DFT results

tetragonal YRhAu₂(1 0 0) slab (space group I4/mmm), 4.0 Å film by DFT (LDA) (remark: doubtful) → N(E) within ~0.2 eV of E_F 0.568 states/eV per atom